Simulation summary

Task: estimate the r2SCAN result for an O vacancy with added H near the interface of SiO2 on the polar faces of GaN (1.2 Å into the amorphous SiO2 from interface 1, the Ga face, (0001), of GaN against SiO2) (remark: one site in one model; the passivant doesn't stay bonded at the defect; includes a wider rearrangement of the stack; not checked against measurements).
Answer: energy gained by binding H, relative to interstitial H 3.9 Å into a-SiO2, for EF at the GaN valence-band edge -1.06 eV